## F–Lu pair (neutral atoms, isolated), lowest electronic state found, spin-unrestricted
scalar-relativistic r2SCAN results
expectation value of S² (0.2 Å apart): 0.00
expectation value of S² (0.25 Å apart): 0.00
expectation value of S² (0.3 Å apart): 0.00
expectation value of S² (0.35 Å apart): 0.00
expectation value of S² (0.4 Å apart): 2.00
expectation value of S² (0.45 Å apart): 1.01

## Fe–Tc pair (neutral atoms, isolated), lowest electronic state found, spin-unrestricted
scalar-relativistic r2SCAN results
expectation value of S² (1.2 Å apart): 3.76
expectation value of S² (1.3 Å apart): 3.77
expectation value of S² (1.4 Å apart): 0.78
expectation value of S² (1.5 Å apart): 0.76
expectation value of S² (1.6 Å apart): 3.78
expectation value of S² (1.8 Å apart): 4.80

## Ar–Sr pair (neutral atoms, isolated), lowest electronic state found, spin-unrestricted
scalar-relativistic r2SCAN results
expectation value of S² (0.6 Å apart): 0.00
expectation value of S² (0.7 Å apart): 0.00
expectation value of S² (0.8 Å apart): 0.00
expectation value of S² (0.9 Å apart): 0.00
expectation value of S² (1 Å apart): 6.00
expectation value of S² (1.1 Å apart): 6.00

## Ca–Sn pair (neutral atoms, isolated), lowest electronic state found, spin-unrestricted
scalar-relativistic r2SCAN results
expectation value of S² (2 Å apart): 2.01
expectation value of S² (2.2 Å apart): 2.01
expectation value of S² (2.4 Å apart): 2.41
expectation value of S² (2.6 Å apart): 2.43

## C–F pair (neutral atoms, isolated), lowest electronic state found, spin-unrestricted
scalar-relativistic r2SCAN results
expectation value of S² (0.05 Å apart): 3.75
expectation value of S² (0.07 Å apart): 0.76
expectation value of S² (0.1 Å apart): 0.77
expectation value of S² (0.125 Å apart): 0.77
expectation value of S² (0.15 Å apart): 3.75
expectation value of S² (0.2 Å apart): 3.75

## K–Bi pair (neutral atoms, isolated), lowest electronic state found, spin-unrestricted
scalar-relativistic r2SCAN results
expectation value of S² (2.2 Å apart): 0.00
expectation value of S² (2.4 Å apart): 2.01
expectation value of S² (2.6 Å apart): 2.01
expectation value of S² (2.8 Å apart): 2.02
expectation value of S² (3 Å apart): 2.02

## Zr–Lu pair (neutral atoms, isolated), lowest electronic state found, spin-unrestricted
scalar-relativistic r2SCAN results
expectation value of S² (0.8 Å apart): 0.75
expectation value of S² (0.9 Å apart): 3.76
expectation value of S² (1 Å apart): 0.76
expectation value of S² (1.1 Å apart): 0.76
expectation value of S² (1.2 Å apart): 3.76
expectation value of S² (1.3 Å apart): 3.76

## Ru–Os pair (neutral atoms, isolated), lowest electronic state found, spin-unrestricted
scalar-relativistic r2SCAN results
expectation value of S² (0.9 Å apart): 6.07
expectation value of S² (1 Å apart): 6.03
expectation value of S² (1.1 Å apart): 6.01
expectation value of S² (1.2 Å apart): 2.01
expectation value of S² (1.3 Å apart): 2.01
expectation value of S² (1.4 Å apart): 2.01

## O–S pair (neutral atoms, isolated), lowest electronic state found, spin-unrestricted
scalar-relativistic r2SCAN results
expectation value of S² (0.35 Å apart): 0.00
expectation value of S² (0.4 Å apart): 0.00
expectation value of S² (0.45 Å apart): 0.00
expectation value of S² (0.5 Å apart): 0.00
expectation value of S² (0.6 Å apart): 2.01
expectation value of S² (0.7 Å apart): 2.01

## an isolated pair of neutral He and Sr atoms, lowest electronic state found, spin-unrestricted
scalar-relativistic r2SCAN results
expectation value of S² (3.5 Å apart): 0.00
expectation value of S² (3.75 Å apart): 0.00

## Li–W pair (neutral atoms, isolated), lowest electronic state found, spin-unrestricted
scalar-relativistic r2SCAN results
expectation value of S² (0.125 Å apart): 3.75
expectation value of S² (0.15 Å apart): 3.75
expectation value of S² (0.2 Å apart): 3.75
expectation value of S² (0.25 Å apart): 3.75
expectation value of S² (0.3 Å apart): 3.75
expectation value of S² (0.35 Å apart): 3.76

## an isolated pair of neutral Xe atoms, lowest electronic state found, spin-unrestricted
scalar-relativistic r2SCAN results
expectation value of S² (0.35 Å apart): 2.00
expectation value of S² (0.4 Å apart): 2.01
expectation value of S² (0.45 Å apart): 2.00
expectation value of S² (0.5 Å apart): 2.00
expectation value of S² (0.6 Å apart): 3.01
expectation value of S² (0.7 Å apart): 0.00

## Co–Hf pair (neutral atoms, isolated), lowest electronic state found, spin-unrestricted
scalar-relativistic r2SCAN results
expectation value of S² (0.3 Å apart): 8.76
expectation value of S² (0.35 Å apart): 8.76
expectation value of S² (0.4 Å apart): 8.77
expectation value of S² (0.45 Å apart): 3.81
expectation value of S² (0.5 Å apart): 3.76
expectation value of S² (0.6 Å apart): 3.75

## Se–Os pair (neutral atoms, isolated), lowest electronic state found, spin-unrestricted
scalar-relativistic r2SCAN results
expectation value of S² (1.4 Å apart): 0.00
expectation value of S² (1.5 Å apart): 0.00
expectation value of S² (1.6 Å apart): 0.00
expectation value of S² (1.8 Å apart): 2.02
expectation value of S² (2 Å apart): 6.03

## an isolated pair of neutral Zr and Bi atoms, lowest electronic state found, spin-unrestricted
scalar-relativistic r2SCAN results
expectation value of S² (2.4 Å apart): 0.77

## an isolated pair of neutral N and Xe atoms, lowest electronic state found, spin-unrestricted
scalar-relativistic r2SCAN results
expectation value of S² (1.8 Å apart): 0.76
expectation value of S² (2 Å apart): 0.76
expectation value of S² (2.2 Å apart): 3.76
expectation value of S² (2.4 Å apart): 3.76
expectation value of S² (2.6 Å apart): 3.76
expectation value of S² (2.8 Å apart): 3.76